Formula & Symmetry & System & Theory & Remark & Result \\
\hline
surface-bound MoF$_{4}$ on (10-11)-oriented hexagonal MoSi$_{2}$ with silicon termination & - & - & detailed balance with unit sticking on rev-vdW-DF2 & this method missed its lab check on binding energies; the surface itself rearranges & desorption rate constant at 200 °C, log10(k/s⁻¹) -8.2; desorption rate constant at 300 °C, log10(k/s⁻¹) -3.4; desorption rate constant at 400 °C, log10(k/s⁻¹) 0.0 \\
the gas-phase dissociation ScCl2I⁺ → ScClI⁺ + Cl & - & - & ωB97M-V//ωB97X-D3(BJ) & not checked against measurements & dissociation energy at 0 K 2.53 eV \\
InGaZnO$_{4}$ & P2/m, no. 10 & (Al$_\text{Ga}$–V$_\text{O}$) defect complex, Ga and Zn ordered in rows, charge +2, C1 symmetry, local vibrational mode: the 3rd highest of 4, mostly of atoms other than the defect's Al & DFT-r2SCAN & the structure may be metastable in r2SCAN; may lie within the host's longitudinal optical band & kinetic energy distribution (KED) fraction for the more strongly contributing of 2 O atoms located 1.76 Å from the defect Al 0.39; proportion of the vibrational mode's kinetic energy carried by an O neighbour 1.76 Å away from the Al of the defect (lesser share of 2 such neighbours) 0.34; fractional contribution to the kinetic energy of the mode from one oxygen atom located 1.73 Å from the defect aluminum 0.10; kinetic energy distribution (KED) fraction for the Al atom in the defect 0.05; kinetic energy distribution (KED) fraction for one oxygen atom in the vicinity of the defect 0.03 \\
slab model of the orthorhombic Pca21 Hf$_{0.5}$Zr$_{0.5}$O$_{2}$ (101) surface (free-standing, 4 cation layers) & - & polar c axis, layer-by-layer Hf/Zr ordering, no adsorbates & one-shot HSE06 on r2SCAN+rVV10 orbitals and geometries & this method missed its lab check; the k-mesh can miss a band edge & ionisation energy I from bulk E$_{v}$ at the surface with positive bound charge 6.67 eV; bulk-referenced ionization potential of the negatively polarized surface 7.61 eV \\
dissociative electron capture by gaseous SeOF$_{4}$ to give SeF$_{4}$⁻ and atomic oxygen & - & - & B2GP-PLYP-D3(BJ)//ωB97X-D3(BJ) & not checked against measurements & E$_{th}$ (thermochemical, 0 K) -0.57 eV \\
NbPd$_{2}$ & Immm, no. 71 & (110)-oriented single crystal, current in the (110) plane at 90° to [1-10], completely diffuse boundary scattering at the surfaces & r2SCAN + a Boltzmann size-effect model & not checked against measurements; its bulk resistivity comes from a calculation that missed its lab check & thin-film resistivity at 295 K and 5 nm thickness 35.9 micro-ohm cm; thin-film resistivity at 295 K and 10 nm thickness 28.2 micro-ohm cm; thin-film resistivity at 295 K and 20 nm thickness 24.3 micro-ohm cm \\
dimerized Si(100) (2×1) fully covered by OH/H pairs, one per dimer, with the OH groups in line along one side of the row & - & F atom (bonded to Si of the surface; one of 3 alike) of reacted ClF3 (split into Cl (on Si) and 3 × F (on Si)), at a coverage of 0.85/nm² & r2SCAN+rVV10 & other products may be lower & adsorbate–substrate bond distance d(F–Si) 1.62 angstrom; height above the topmost non-hydrogen atom of the adsorbate-free surface -1.7 angstrom \\
TaIrSi & Pnma, no. 62 & r²SCAN geometry, b < a < c setting & LAK & - & average Fermi velocity 3.73 ×10⁵ m/s \\